ωB97M-V with measured sublimation enthalpies run on reaction Ru(cod)(CO)3(g) + 2 HCHO(g) → Ru(s) + 4 C2H2(g) + 5 CO(g) + 4 H2(g), cod: 1,5-cyclooctadiene (remark: this method missed its lab check) finished: reaction enthalpy at 298 K = 9.89 eV
CCSD(T) with measured sublimation enthalpies run on reaction Rh(CH2CHCHCH2)Cp(g) + 18 H2O(g) → Rh(s) + 9 CO2(g) + 47/2 H2(g) finished: reaction enthalpy at 298 K = 6.37 eV
ωB97M(2) with measured sublimation enthalpies run on conversion of MoBr4(g) + 4/3 (CH3)3CNH2(g) to Mo(s) + 4/3 CH3C(CH2)CH3(g) + 2/3 N2(g) + 4 HBr(g) (remark: the same calculation in ωB97M-V missed its lab check) finished: reaction enthalpy at 298 K = 1.71 eV
CCSD(T) with measured sublimation enthalpies run on the reaction Ir(C2H4)2Cp(g) + 37/4 O2(g) → Ir(s) + C2H4(g) + 7 CO2(g) + 9/2 H2O(g) finished: reaction enthalpy at 298 K = -41.78 eV